Calculated properties

At the r2SCAN+rVV10 on r2SCAN geometries level, an extra Mo atom in silicon-rich hydrogenated amorphous silicon nitride (SiN:H) with 13% H (charge +1, mean over cells) (remark: not checked against measurements; the glass is a bond-switching model; an electronic state is unsure) shows a barrier to migrate 10 Å from its lowest site of 3.21 eV.